bare Co(0001), surface Co atom (bonded to 9 Co, and to Cl of the adsorbate; 0.1 Å above the adsorbate-free surface's top heavy atom; one of 6 alike) beside intact adsorbed MoCl5, coverage 1.19 per nm² by r²SCAN+rVV10 (remark: at best metastable, as a reacted form is lower) => Co-Co bond length (min) 2.41 Å, largest bonded Co–Co distance 2.51 Å, length of the Co-Cl bond to the adsorbed species 2.57 Å